{"formula": "ZrMgK₂S₄", "sg": "P2/m, #10", "xc": "PBE", "enthalpy of formation [eV per atom]": -1.47}
{"formula": "FeNb₂B₂H", "sg": "P4/mbm, #127", "xc": "r2SCAN", "enthalpy of formation [eV per atom]": -0.55}
{"formula": "elpasolite CoKCs₂F₆", "case": "treated as non-magnetic", "xc": "r2SCAN+U", "enthalpy of formation [eV per atom]": -2.77}
{"formula": "Ni₇O₈", "sg": "Pmmm, #47", "xc": "r2SCAN+U", "enthalpy of formation [eV per atom]": -1.13}
{"formula": "YRb₃F₆", "sg": "Fm3̄m, #225", "xc": "r2SCAN", "enthalpy of formation [eV per atom]": -3.50}
{"formula": "La₂BaO₄", "sg": "Cc, #9", "xc": "r2SCAN+rVV10", "enthalpy of formation [eV per atom]": -3.42}
{"formula": "U₂BaTe₆", "sg": "Amm2, #38", "xc": "PBE", "enthalpy of formation [eV per atom]": -0.85}
{"formula": "TaBS", "sg": "P3̄m1, #164", "xc": "HSE06+D3", "enthalpy of formation [eV per atom]": -1.09}